DFT results

amorphous In-Ga oxide (In:Ga = 1:2), In atom (neighbours O at 2.07, 2.15, 2.23 and 2.27 Å; nearest metal Ga at 3.15 Å; 5.0 Å from the defect) at an O vacancy holding one H (charge 0; as H on metal; the missing O was bonded to 3 Ga; nearest metals Ga at 1.6 Å, Ga at 2.2 Å, Ga at 2.6 Å, Ga at 2.8 Å and Ga at 3.1 Å) by r²SCAN (remark: a learned potential made the glass; this form is never the stable one in HSE06) -> s-orbital spin population in the atom's PAW sphere 0.060 electrons, on-site p spin magnetisation within the PAW radius 0.041 electrons, spin-up minus spin-down d occupation in the atom's PAW sphere 0.009 electrons
F-decorated α-quartz SiO₂(0001) (9.7 per nm²) after adsorption of 5.6 HF per nm², surface area of 1.44 nm² per cell by r2SCAN+rVV10 (remark: a rebuilt layer, which a real surface needn't reach) -> VBM of the upper half of the slab vs. vacuum -9.29 eV, E_CBM − E_vac for the slab's top half -2.35 eV